## Si32P4O74 model of phosphosilicate glass with one phosphorus atom per eight silicon atoms, reaction P-O + H2 → P-H + H-O of one molecule with one P-O bond, single typical bond, r = 1.57 Å, nearest neighbors 4 O for the attacked P and 1 P + 1 Si for the leaving O, θ = 153° at that O, molecule alongside but not yet reacted
r2SCAN+rVV10 results
remark: the glass is a bond-switching model
atoms-in-molecules (AIM) charge on the P undergoing attack: 3.78 e
Bader charge on the leaving O atom: -1.61 e
Bader charge on the attacking H atom of the molecule: 0.03 e
QTAIM charge of the transferred H atom: -0.02 e